the dissociation of SiClOC(CH$_3$)(CHC(CH$_3$)(O))* into SiOC(CH$_3$)(CHC(CH$_3$)(O))* and Cl* on Si-terminated IrSi(011) (lattice parameters b < a < c) was studied in rev-vdW-DF2 (remark: not checked against measurements), where its ΔE of reaction with adsorbates at infinite separation equals 0.39 eV. The reaction OH* + HCOOH → O2CH* + H2O on amorphous SiO$_2$ surface bearing 4.1 OH groups per nm² (1.45 nm² periodic slab model) was studied in optB88-vdW//r2SCAN+rVV10 (remark: not checked against measurements; one patch of a glass that a learned potential made; other bonds change too; the slab has a lower form), where its energy change of reaction from isolated reactants to adsorbed products equals -0.50 eV, its reaction energy between isolated reactants and isolated products equals 0.08 eV and its desorption energy of the gaseous by-product equals 0.57 eV. Within RPBE//rev-vdW-DF2, cleavage of iodine from surface-bound AlBrI$_3$, with AlBrI$_2$ and I both staying adsorbed, on Al$_3$Ti(110) terminated by aluminum (remark: this method puts whole depositions too far uphill) is found to have a ΔE of reaction with adsorbates at infinite separation of -0.82 eV. the reaction H2* → 2 H* on Ru(0001) precovered with 1.3 chd per nm² (1.59 nm² cell, chd: 1,3-cyclohexadiene) was studied in RPBE//rev-vdW-DF2 (remark: not checked against measurements; the search may have missed a lower arrangement of the layer), where its ΔE of reaction with adsorbates at infinite separation equals -0.65 eV. The reaction O-H* + Mo(NtBu)2(NMe2)2 → O-Mo(NtBu)2(NMe2)* + HNMe2 (Mo(NtBu)2(NMe2)2 = bis(tert-butylimido)bis(dimethylamido)molybdenum) on amorphous Al$_2$O$_3$ surface bearing 7.2 OH groups per nm² (2.22 nm² periodic slab model) was studied in rev-vdW-DF2//r2SCAN+rVV10 (remark: not checked against measurements; one patch of a glass that a learned potential made; the path is probably at a poor site; the slab has a lower form), where its energy change of reaction from isolated reactants to adsorbed products equals -1.13 eV, its reaction energy between isolated reactants and isolated products equals -0.03 eV and its desorption energy of the gaseous by-product equals 1.09 eV. Within optB88-vdW//rev-vdW-DF2, the reaction AlH2(acac)* → AlH2* + acac* on Al-terminated θ-CuAl2(001) (acac: acetylacetonate) (remark: this method puts whole depositions too far uphill; the surface itself rearranges) is found to have a ΔE of reaction with adsorbates at infinite separation of 0.29 eV. Within rev-vdW-DF2, the reaction NH* + O* → OH* + N* on Si-terminated MnP-type RhSi(011) (axes b < a < c) (remark: not checked against measurements) is found to have a ΔE of reaction with adsorbates at infinite separation of -0.48 eV. O$_2$_ad → 2 O_ad on Cu(111) was studied in optB88-vdW//rev-vdW-DF2 (remark: not checked against measurements), where its ΔE of reaction with adsorbates at infinite separation equals -2.51 eV. Within RPBE//rev-vdW-DF2, *MoO$_2$Br$_2$ + *SiI$_3$ → *MoO$_2$Br + *SiBrI$_3$ on Si-terminated Mo$_3$Si(110) (remark: this method puts whole depositions too far uphill) is found to have a ΔE of reaction with adsorbates at infinite separation of 0.20 eV. the surface reaction BF* + H* → HF* + B* on the Mo(111) surface was studied in rev-vdW-DF2 (remark: not checked against measurements), where its ΔE of reaction with adsorbates at infinite separation equals 1.39 eV. The reaction MoOF4 → MoOF3* + F* on bare (110) face of tungsten (1.13 nm² periodic slab model) was studied in r2SCAN+rVV10 (remark: not checked against measurements; other bonds change too), where its energy change of reaction from isolated reactants to adsorbed products equals -4.86 eV. Within r2SCAN+rVV10//rev-vdW-DF2, B–N bond cleavage in adsorbed BN, leaving B* and N*, on NbSi$_2$(10$\bar{1}$2) with Si termination (remark: not checked against measurements; the surface itself rearranges) is found to have a ΔE of reaction with adsorbates at infinite separation of -0.04 eV. The reaction O-H* + PH2(tBu) → O-PH(tBu)* + H2 (PH2(tBu) = (tert-butyl)phosphine) on amorphous HfO2 with 6.7 OH per nm² (1.19 nm² cell) was studied in optB88-vdW//r2SCAN+rVV10 (remark: not checked against measurements; one patch of a glass that a learned potential made; other bonds change too), where its reaction energy between isolated reactants and isolated products equals 0.22 eV. the reaction NiCl* + H* → Ni* + HCl* on Si-terminated NiSi$_2$(111) was studied in RPBE//rev-vdW-DF2 (remark: this method puts whole depositions too far uphill), where its ΔE of reaction with adsorbates at infinite separation equals 0.98 eV. Within RPBE//rev-vdW-DF2, CH$_3$NCH$_2$CHN(CH$_3$)CH$_3$(ads) → CH$_3$NCH$_2$CHN(CH$_2$)CH$_3$(ads) + H(ads) on NiSi(111) with mixed Ni/Si termination (remark: not checked against measurements) is found to have a ΔE of reaction with adsorbates at infinite separation of -0.20 eV. the reaction Ta(N(CH3)2)* + H* → Ta* + HN(CH3)2* on Al-terminated Al3Ta(110) was studied in r2SCAN+rVV10//rev-vdW-DF2 (remark: this method puts whole depositions too far uphill), where its ΔE of reaction with adsorbates at infinite separation equals 0.54 eV. Within r2SCAN+rVV10//rev-vdW-DF2, the surface reaction HCl_ad → Cl_ad + H_ad on Ir(111) in the presence of 5.8 preadsorbed O per nm² (periodic surface cell of 1.03 square nanometres) (remark: not checked against measurements; an adsorbed state may be short-lived) is found to have a ΔE of reaction with adsorbates at infinite separation of -0.75 eV. Ti(NH$_3$)Cl$_3$(ads) → Ti(NH$_2$)Cl$_3$(ads) + H(ads) on TiN(100) with mixed N/Ti termination was studied in optB88-vdW//rev-vdW-DF2 (remark: this method puts whole depositions too far uphill), where its ΔE of reaction with adsorbates at infinite separation equals -0.70 eV. CH$_3$O(ads) → HCHO(ads) + H(ads) on CoSi$_2$(110) with mixed Co/Si termination was studied in rev-vdW-DF2 (remark: not checked against measurements), where its ΔE of reaction with adsorbates at infinite separation equals 0.30 eV. Within HSE06-D3(BJ)//r2SCAN+rVV10, the reaction O-H* + SiMe2(NMe2)2 → O-SiMe2(NMe2)* + HNMe2 (SiMe2(NMe2)2 = bis(dimethylamino)dimethylsilane) on amorphous TiO$_2$ surface bearing 4.1 OH groups per nm² (1.46 nm² periodic slab model) (remark: not checked against measurements; one patch of a glass that a learned potential made) is found to have an energy change of reaction from isolated reactants to adsorbed products of -2.25 eV, a reaction energy between isolated reactants and isolated products of -1.53 eV and a desorption energy of the gaseous by-product of 0.72 eV. Within r2SCAN on r2SCAN+rVV10 geometries, the reaction Ge-S + H2O → Ge-OH + H-S of one molecule with one Ge-S bond in GeS$_2$ with an amorphous structure (at a typical Ge–S–Ge linkage of 100°, breaking bond 2.22 Å, target Ge bonded to 4 S, leaving S to 2 Ge) (remark: the same calculation in r2SCAN+rVV10 missed its lab check on reaction energies; a learned potential made the glass) is found to have an energy change on reaction, starting from the free gas and the gas-free glass (negative when favoured) of 0.69 eV. The reaction SiCl2(g) → SiCl2* (addition to dangling bonds; the Si atom bridges the two sites) at the two atoms of one dimer (bare Ge and bare Ge) on bare Ge(001)-2×1 surface (2.56 nm² simulation cell) was studied in rev-vdW-DF2//r2SCAN+rVV10 (remark: not checked against measurements), where its reaction energy with the separated reactants as the zero of energy, to the product equals -1.69 eV. the reaction SiCl3OCH(CH2N(CH3)2)(CH3)* → dmap* + SiCl3* on Ni-terminated δ-Ni2Si(100) (axes b < a < c) (dmap: 1-dimethylamino-2-propoxide) was studied in RPBE//rev-vdW-DF2 (remark: not checked against measurements), where its ΔE of reaction with adsorbates at infinite separation equals -0.59 eV. The reaction Si-H* + BCl3 → Si-BCl2* + HCl on Si(110), with one H on each top Si atom (1.25 nm² cell) was studied in optB88-vdW//r2SCAN+rVV10 (remark: not checked against measurements), where its energy change of reaction from isolated reactants to adsorbed products equals 0.55 eV, its reaction energy between isolated reactants and isolated products equals 0.75 eV and its desorption energy of the gaseous by-product equals 0.20 eV.